DFT results

compound	symmetry	system	functional	remark	result	observed
PtPdSi2 (platinum palladium silicide)	Pmn21	(100) surface plane, 5.3 Å thick film	DFT-PBEsol	-	density of states within about 0.4 eV of the Fermi energy 0.435 states/eV per atom	-
SnSb2Te4	R-3m	-	DFT-HSE06	-	calculated lowest direct bandgap 0.337 eV	-
fluorite-type LuH2	-	Ta_Lu, on 1 of 8 sublattice sites	optB88-vdW	doubtful: it includes the strain energy of another functional's geometry	energy of substitution 2.02 eV	-
Zr3Ga2 intermetallic	P4/mbm	(100) surface plane, 10.9 Å thick film	PET-OMAD-S (machine-learned potential)	-	surface energy γ 2.00 J m⁻²	-
SnGe (tin germanide)	P-3m1	neutral Ge_i, supercell of 36 atoms, under germanium-rich conditions	DFT-r2SCAN	doubtful: it includes the strain energy of another functional's geometry	defect formation energy 1.39 eV	-
delta-Pd2Al3	P-3m1	-	DFT-PBE	-	cell parameter a 4.241 angstrom; lattice parameter c 5.218 angstrom; theoretical density 6.004 g/cc; mean distance to the closest neighbouring atom 2.551 angstrom; shortest interatomic contact 2.544 angstrom	a = 4.21, c = 5.15 Å, density = 6.132 g/cm³ (X-ray)
LiPd5PtCd	P4/mmm	-	DFT-r2SCAN	-	density of states within about 0.4 eV of the Fermi energy 0.759 states/eV per atom; formation energy referenced to the P4/mmm phases of LiPt6Cd and LiPd6Cd -22.31 meV atom⁻¹	-
rock-salt CsCl	Fm-3m	(001) surface, 13.8 Å film	DFT-PBE	-	VBM depth below vacuum 5.79 eV	CsCl (Pm-3m): ionisation energy = 7.71 eV (photoelectric threshold)
S5 Se3 Sn4	Pm	two-dimensional crystal, 1-layer	DFT (LDA)	doubtful	electron affinity (EA) 5.46 eV	-
Al2GaP2As	P3m1	(11-20) surface, 3.9 Å film	PBE+D3(BJ)	doubtful: it includes the strain energy of another functional's geometry	surface energy γ 0.86 J m⁻²	-
InVC2	R3m	-	DFT (LDA)	doubtful: it includes the strain energy of another functional's geometry	formation energy 0.69 eV per atom	-
Fe2CoPt intermetallic	Immm	(010) surface plane, 8.5 Å thick film	DFT-r2SCAN	-	total magnetic moment per atom 2.10 Bohr magnetons per atom	-